| Compound | Symmetry | System | Theory | Remark | Result |
|---|---|---|---|---|---|
| hexagonal CoAl6Ge2 (10-10) | No. 189 | d_slab = 23.0 Å | SOGGA | doubtful: it includes the strain energy of another functional's geometry | surface energy σ 1.02 J/m2 |
| orthorhombic LaIrZn | No. 62 | - | r2SCAN+SOC | doubtful: it includes the strain energy of another functional's geometry | enthalpy of formation -0.65 eV per atom |
| rhombohedral ordered In0.5Ga0.5P | No. 160 | neutral phosphorus on the indium site (P_In) (site 1 of 4), 48-atom cell, chemical potentials of the pure elements | DFT-r2SCAN | - | E_f 2.46 eV |
| orthorhombic Ba3SnCl2 (001) | No. 71 | d_slab = 13.7 Å | HSE03 | doubtful: this k-mesh is coarse for a metal | VBM depth below vacuum 1.72 eV |
| orthorhombic Pt3Pd13 | No. 38 | neutral platinum on the palladium site (Pt_Pd) (site 7 of 7), 32-atom supercell | DFT-PBEsol | - | density of states within about 0.4 eV of the Fermi energy 1.648 states/eV per atom |
| rhombohedral RbSmSe2 | No. 166 | - | DFT-r2SCAN | - | enthalpy of formation -1.86 eV per atom |
| CaMnIrGe2 | I-4m2 | (100) surface, 4.0 Å film | r2SCAN+rVV10 | - | density of states within about 0.2 eV of the Fermi energy 0.583 states/eV per atom; spin polarisation near the Fermi level 7.61 %; largest atomic spin magnetic moment 4.051 μB |
| V2MnPd8 | C2/m | (001) surface, 11.7 Å film | DFT-PBEsol | doubtful | surface energy σ 2.25 J/m2 |